DFT results

When CaSnO3 (R-3) (at 3 GPa) is calculated with PBE+D3(BJ), the electron band mass is 0.38 m₀.
We ran PET-MAD-S 1.6+D3(BJ) (machine-learned potential) on BiSbSeTe2 (R3m) and found that its ΔE_f is -0.29 eV atom⁻¹.
We ran r2SCAN meta-GGA on WMoO6 (P4mm) and found that its average volume per atom is 14.0 Å³/atom.
We ran GGA-PBEsol on monoclinic Hf3N4Nb (No. 12) (ε_biax = +1.2% in the (010) plane) and found that its average volume per atom is 11.3 Å³/atom.
When a nanosheet of GeSb2Se2Te2 is calculated with GGA-PBEsol (remark: doubtful: the k-points may have missed a band edge, or a crossing of bands), the conduction band minimum below the vacuum level is 5.00 eV.
We ran GGA-PBEsol on PdAu (R-3m) (+2.25% biaxial strain in the (0001) plane, other dimensions held) and found that its avg. NN distance r_NN is 2.828 Å, its shortest Au–X distance (X in the first shell) is 2.828 Å and its largest Au–ligand distance in the first coordination shell is 2.881 Å.
We ran PET-OMat-S (machine-learned potential) on fluorite-type Al2Pt (Fm-3m) and found that its v_L (polycrystal) is 4.512 km s⁻¹, its aggregate shear-wave velocity V_S is 1.615 km s⁻¹ and its elastic Debye temperature θ_D is 209.9 K.
When Si7C4Ge3 (Imm2) (-2.4% biaxial strain in the (001) plane) is calculated with MACE-MPA-0 (machine-learned potential), the strain energy per atom is 7.787 meV atom⁻¹ and the ⟨σ_∥⟩ (tension positive) is -3.781 GPa.
We ran r2SCAN+rVV10 on Cd2HgZnS4 (P3m1) and found that its electron band mass is 0.13 m₀.
When monoclinic Co3O6Pd2Pt (No. 12) (under an applied pressure of 10 GPa) is calculated with GGA-PBE, the average volume per atom is 10.1 Å³/atom.
When monoclinic Al3As2Ga2P3 (No. 8) (ε_biax = -3% in the (100) plane) is calculated with PBE+D3, the hole effective mass (harmonic mean over directions) is 0.250 m₀.
When monoclinic Au9InSn2 (No. 3) is calculated with GGA-PBEsol, the ΔE_f is -0.07 eV atom⁻¹.
We ran GGA-PBEsol on rhombohedral InN2Sc (No. 166) (ε_biax = -3.6% in the (0001) plane) and found that its lattice constant a is 3.129 Å, its cell parameter along the c axis is 15.86 Å, its calculated density is 6.953 g/cc, its avg. NN distance r_NN is 2.220 Å, its shortest In–X distance (X in the first shell) is 2.278 Å and its largest In–ligand distance in the first coordination shell is 2.278 Å.
We ran MACE-MPA-0 (machine-learned potential) on Fe5Rh4Ni (P4/m) and found that its bulk elastic modulus is 192 GPa.
We ran MACE-MPA-0 (machine-learned potential) on orthorhombic HfLiZr2 (No. 25) (+1.5% [001] uniaxial strain) and found that its strain energy per atom is 0.844 meV atom⁻¹ and its uniaxial tensile stress (negative in compression) is 0.878 GPa.
We ran r2SCAN meta-GGA on tetragonal O3SrTi (No. 99) (ε_biax = +0.8% in the (001) plane) (remark: doubtful) and found that its hole effective mass (harmonic mean over directions) is 1.171 m₀.